- amorphous SiO2 surface with a Si-CH3 density of 4.1 nm⁻², reaction RuO4 → RuO4 (which only trades O with the surface, and is left with no bond to it), 10 Pa gas pressure, 1.45 nm² cell: transition-state theory on optB88-vdW//r²SCAN+rVV10 (remark: r2SCAN+rVV10 missed its lab check on sticking probabilities; a lower path may exist; a lower, reacted state exists; may include the release of crowding strain; one patch of a glass that a learned potential made; the saddle may be that of another motion; the slab may have a lower form; with estimated vibrations) log10 of the rate constant from the adsorbed state in s⁻¹ at 250 °C -12.0
- amorphous Si3N4 with 4.3 NH2 and 4.3 NH per nm², reaction N-H* + Hf(MeCp)2Me2 → N-Hf(MeCp)Me2* + MeCpH (Hf(MeCp)2Me2 = dimethylbis(methylcyclopentadienyl)hafnium), 2.33 nm² cell, gas at 10 Pa: transition-state theory on HSE06-D3(BJ)//r²SCAN+rVV10 (remark: r2SCAN+rVV10 missed its lab check on sticking probabilities; its edge-sharing tetrahedra may be unusually reactive; one patch of a glass that a learned potential made; the slab has a lower form; with estimated vibrations) log10 of the rate constant from the adsorbed state in s⁻¹ at 250 °C -6.5